r2SCAN+rVV10 with HSE06 band edges run on CdCl2/ZrNBr heterobilayer finished: conduction-band offset (top layer minus the bottom layer) = 0.866 eV
r2SCAN+rVV10 with HSE06 band edges run on SnSe/In2Se3-tet heterobilayer finished: conduction-band offset (top layer minus the bottom layer) = 0.812 eV
r2SCAN+rVV10 with HSE06 band edges run on GaTe/WSeS heterobilayer finished: conduction-band offset (top layer minus the bottom layer) = 0.445 eV
r2SCAN+rVV10 with HSE06 band edges run on MoS2/Mo0.25W0.75S2 heterobilayer finished: conduction-band offset (top layer minus the bottom layer) = -0.258 eV